In2Cu2Co2TiZr (space group P-4m2, No. 115) by HSE12s+SOC → calculated bandgap energy 0.0 eV
CuTiHf (space group P4/nmm, No. 129) by PBEsol+DMFT → long-time d-shell moment in the paramagnet (maximum over sites) 0.097 μB, maximum instantaneous local moment of a d shell 1.669 μB, quasiparticle mass enhancement factor m*/mb 1.080
Ca3SrSiGeO8 (space group C2, No. 5) by HISS (remark: doubtful) → mh* (harmonic average over directions) 1.873 m₀
Ir7Ti (space group Fm-3m, No. 225), (001) in-plane biaxial strain of +2%, no out-of-plane cell relaxation by r2SCAN meta-GGA → mean NN distance 2.747 Å, distance from iridium to the closest atom in its first coordination shell 2.747 Å, maximum distance from Ir to its first-shell neighbors 2.774 Å
InAu2Al (space group P4/mmm) by HISS+SOC → mean density of states in a window of roughly ±0.2 eV centred on EF 0.333 states/eV per atom, ⟨vF⟩ 10.72 10⁵ m/s
Ca2Au2AsBi (space group P3m1, No. 156) by HSE06 hybrid DFT (remark: without LO-TO splitting) → highest-frequency Γ mode without LO–TO splitting 200 cm^-1
AlCd2NaS4 (space group I-42m, No. 121) by DSH → calculated minimum direct energy gap 3.868 eV
B3N2As (space group I-4m2, No. 119), under uniaxial strain of +1.5% in the [110] direction by LMBJ → calculated minimum direct energy gap 1.824 eV
Ga3SbN3As (space group P3m1, No. 156), constrained to the Ga3AlN3As lattice by DFT (PBEsol) (remark: doubtful: this method may have relaxed the cell to another structure than the given one) → minimum optical phonon frequency ω_min at the Γ point (imaginary modes negative) -33.35 cm^-1
In3Ga2AsBi4 (space group R3m) by DFT (PBEsol) (remark: without LO-TO splitting) → highest-frequency Γ mode without LO–TO splitting 225 cm^-1
CaSn3Se4 (space group Cmmm) by r2SCAN meta-GGA → formation enthalpy -0.9 eV atom⁻¹
AuScOSe (space group Cmme, No. 67) by MACE-MPA-0 (machine-learned potential) → polycrystalline shear modulus in the Voigt-Reuss-Hill approximation 32.77 GPa, Hill Young's modulus EH 84.92 GPa, Poisson's ratio from the Hill-averaged bulk and shear moduli 0.296, isotropic aggregate VP 3.747 km s⁻¹, transverse elastic wave velocity in the polycrystal 2.019 km s⁻¹, Debye characteristic temperature from elastic data 259.0 K
SnGeSeTe (space group R3m) by PET-OMAD-S (machine-learned potential) → second-order elastic constant C44 32.81 GPa, Poisson's ratio from the Hill-averaged bulk and shear moduli 0.247, isotropic aggregate VP 3.373 km s⁻¹, transverse elastic wave velocity in the polycrystal 1.955 km s⁻¹, Debye characteristic temperature from elastic data 217.1 K
Cd2HgMgS4 (space group Pmm2) by HSE06 hybrid DFT → formation enthalpy -0.8 eV atom⁻¹
AsSeBr (space group R3m) by HSE06+D3(BJ) → effective mass of electrons 0.36 m₀
HfZrTiS6 (space group P3m1) by r²SCAN+rVV10 (remark: doubtful: it includes the strain energy of another functional's geometry) → formation enthalpy -1.8 eV atom⁻¹